First-principles data

elementary step SiCl2* → SiCl* + Cl* on the Si termination of Mo3Si(110) at 11.8 nm⁻² O precoverage, simulation cell of 1.35 nm² in the surface plane / rev-vdW-DF2 (remark: the layer has a lower arrangement that the search missed; the saddle has no imaginary mode on a rigid slab; the surface itself rearranges; the layer rearranges into a higher form than its reference, and a lower one may exist) / Si–Cl distance in the transition state, breaking bond 2.71 angstrom / q_ads(TS), net Bader charge -0.42 e / zero-point energy correction to the forward activation energy -0.01 eV
splitting of adsorbed SiHCl3 into adsorbed SiHCl2 and one chlorine adatom on Si-terminated TaSi2(10-12) with silicon predeposited at an areal density of 11.8 atoms/nm², simulation cell of 1.53 nm² in the surface plane / rev-vdW-DF2 / Si–Cl distance in the transition state, breaking bond 2.21 angstrom / magnitude of the TS imaginary frequency with the slab atoms held fixed 50 cm-1 / q_ads(TS), net Bader charge -0.42 e / zero-point energy correction to the forward activation energy -0.02 eV